DFT results

| formula | space group | system | method | E_surf [J m⁻²] |
|---|---|---|---|---|
| ordered HgTe0.75Se0.25 | I-42m, no. 121 | (102) surface | r²SCAN+rVV10 | 0.27 |